DFT results

Formula; Symmetry; System; Functional; Remark; Result
Ga2S2Te; I41md; Sb on the Te site (Sb_Te), site fraction 1/8; DD-r²SCANH; -; "calculated width of the largest electronic gap close to E_F 2.279 eV; calculated gap between the highest occupied and lowest unoccupied levels 2.279 eV; total magnetic moment per cell 1 Bohr magnetons; max. atomic spin moment m_s 0.555 Bohr magnetons"
La3Ru2Zn9; C2/m; -; r²SCAN; -; "unit-cell parameter a 13.12 Å; cell length b 9.630 Å; c 4.433 Å"
MgNi2P2 (100) surface; I4/mmm; 9.6-Å-thick slab; r²SCAN; -; "mean NN distance 2.297 Å; z_max − z_min of the slab's atomic positions 7.918 Å; closest atom–atom distance 2.160 Å"
Nb2MnSi2; P4/mbm; Sb on the Si site (Sb_Si), site fraction 1/12; r²SCAN+rVV10; not the ground state; "DOS within ~0.4 eV of E_F 0.448 states/eV per atom; spin polarization around the Fermi energy 28.68 %; total magnetic moment per cell 18.84 Bohr magnetons; max. atomic spin moment m_s 3.522 Bohr magnetons"